First-principles data

| Formula | Case | Method | Remark | ¹¹⁵In C_Q [MHz] | Electric field gradient asymmetry parameter |
|---|---|---|---|---|---|
| amorphous InGaZnO4 (a-InGaZnO4) | In atom (bonded to 5 O; 3.65 Å from the defect) at interstitial H (charge +1; as a hydroxyl; nearest metals In at 2.6 Å, Ga at 2.7 Å, Zn at 2.7 Å, Zn at 2.8 Å and Ga at 3.0 Å) | r2SCAN meta-GGA | such values missed their lab check, which had only other elements; a learned potential made the glass; the sign means little, as η is near 1 | 143 | 0.99 |